When trimethylaluminium adsorbed on amorphous Al₂O₃ with 7.2 OH/nm² (1.11 nm² cell) is calculated with HSE06-D3(BJ)//r²SCAN+rVV10 (remark: not checked against measurements; includes a surface proton's move; one patch of a glass that a learned potential made; the slab has a lower form), the molecular adsorption energy (negative if bound) is -1.93 eV.

We ran HSE06-D3(BJ)//r²SCAN+rVV10 on Mo(CO)6 adsorbed on a full inhibitor layer of butanoic acid (bound by nPrCOOH + OH* → C4H7O2* + H2O; 3.4 per nm²), less one molecule per cell, on amorphous SiO₂ with 4.1 OH/nm² (1.45 nm² cell) (remark: not checked against measurements; one patch of a glass that a learned potential made; the slab has a lower form) and found that its molecular adsorption energy (negative if bound) is -0.76 eV.